With HSE, we obtain for CdSnGeZnO4 in Pm (remark: doubtful: the cell and its end members may not have kept one structure) a CdSn2ZnO4–CdGe2ZnO4 mixing energy (Pm endmembers as reference) of 37.87 meV atom⁻¹.